Ti4ZnSnN2 (space group P-6m2) / DFT-r2SCAN / width of the hyperbolic frequency range 0.00 eV / average interband contribution to Im(ε) in the 800–2500 nm range 41
BaLa2Co3O9 (space group Cm) / r²SCAN+U / density of states at the Fermi level 0.070 per eV per atom
Ca-Cu-Ga compound CaCu2Ga2 (space group P4/nmm) / DFT-r2SCAN / bulk modulus K 79 GPa
TaMo6 (space group C2/m) / DFT-r2SCAN / enthalpy of formation -0.1 eV/atom
Ti-Rh-Pd compound Ti2Rh3Pd3 (space group Pmmm) / DFT-r2SCAN / shortest Ti–Rh distance 2.67 Å / shortest Rh–Pd distance 2.70 Å / minimum Pd–Pd interatomic distance 2.71 Å
SrAg2SiSe2S2 (space group C2) / r²SCAN with spin–orbit coupling / r2SCAN+SOC band gap 0.83 eV
BaLaCuSe2S (space group Cmcm) / r²SCAN+rVV10 shifted to the HSE06 gap / calculated E_onset − Eg 0.63 eV / E_onset (direct absorption, α = 10/μm) 3.58 eV / direct absorption coefficient at 589 nm 0.00 per μm / ideal solar conversion efficiency of a 0.5 micron thick PV cell without phonon-assisted absorption 7.8 %
scandium gold aluminum carbide (Sc2AuAlC) (space group P4/mmm) / DFT-r2SCAN / EFG Vzz (Sc) -8.87 ×10²¹ V/m² / scandium electric field gradient (EFG) asymmetry parameter 0.06 / magnitude of the Sc quadrupole coupling constant 47.2 MHz / position of the highest-frequency peak in the scandium NQR spectrum 10.1 MHz / EFG Vzz (Al) -5.73 ×10²¹ V/m² / aluminum electric field gradient (EFG) asymmetry parameter 0.00